formula, space group, method, remark, E_f [eV per atom], experiment
PbH4, Cmcm, DFT (LDA), -, 0.04, -
CuAu-ordered Ga2AsSb, P-4m2, PBEsol+D3(BJ)+SOC, -, -0.14, -
FeTaSe4, Cmmm, DFT-PBE, not the ground state, -0.36, -
PbTiO2S, P4/mmm, LAK, -, -2.00, -
ordered ZnS0.25Se0.75, Cm, DFT-PBE, doubtful: it includes the strain energy of another functional's geometry, -0.72, -
L12 Pt3Zn, Pm-3m, rev-vdW-DF2, -, -0.31, -
ordered Pb2Sn0.25Si0.25Ge0.5, I4/mmm, DFT (LDA), -, 0.18, -
TiPdSi2, Pmc2_1, DFT-PBEsol, -, -0.56, -
La2Pd3IrGe4, P4mm, DFT-r2SCAN, doubtful: it includes the strain energy of another functional's geometry, -0.90, -
Ca2Ge, Fm-3m, PET-OMat-S (machine-learned potential), -, -0.60, -
CdHgSeTe, R3m, optB86b-vdW, doubtful: it includes the strain energy of another functional's geometry, -0.25, -
aluminum antimonate (AlSbO4), P3_221, PBE+D3(BJ), -, -1.70, -
SnZnO2, P21/m, PBE+rVV10L, doubtful: it includes the strain energy of another functional's geometry, -1.25, -
CdSn2O5, Cmcm, DFT-PBEsol, -, -1.57, -
BaGeCO, R3m, DFT-PBEsol, -, 0.30, -
boron nitride (BN), Fmm2, DFT (LDA), -, -1.57, "BN (hexagonal, P63/mmc): formation enthalpy = -252.5 kJ/mol, or -1.308 eV/atom (298 K)"